Crystal  Symmetry  Case  Method  Remark  Computed Eg^dir [eV]  lab value
ordered Cs₀.₂Rb₀.₈I(001)  No. 71  13.0 Å thick film  HISS+SOC  -  4.412  -
cubic double perovskite Cs₂KInCl₆(110)  -  7.7 Å thick film  HSEsol+SOC  -  4.890  -
SnS (tin monosulfide)  No. 36  -  LDA  -  1.065  SnS (orthorhombic, Pnma): smallest direct gap = 1.3 eV (bulk)
Sc2Se3  P21/m  (100) surface, 13.0 Å film  PBEsol  -  1.025  bulk Sc2Se3 (Fddd): band gap = 2.13 eV
SrMg₂As₂  No. 164  -  r²SCAN  -  2.223  -
In₄HgSe₃  No. 31  -  HISS  doubtful  0.372  -
TiRhP  P-62m  (10-10) surface, 5.4 Å film  vdW-DF-cx  doubtful: the gap is so narrow that the bands may be crossed or inverted  0.057  -
Li₂PtBr₆  No. 162  2D form, 2L  HSE06+D3  -  3.075  -